| Formula | System | Functional | Remark | Log10 of the equilibrium fractional coverage by the intact molecule, ignoring reactions (250 °C) |
|---|---|---|---|---|
| amorphous HfO2 with 6.7×10¹⁴ OH/cm² | tetrakis(dimethylamido)hafnium adsorbed on a full inhibitor layer of ethanethiol (bound by EtSH + OH* → C2H5S* + H2O; 3.3 per nm²), less one molecule per cell,, 1.19 nm² surface unit cell, gas-phase pressure of 10 Pa | transition-state theory on ωB97M-V//r2SCAN+rVV10 | not checked against measurements; one patch of a glass that a learned potential made; with estimated vibrations | -3.2 |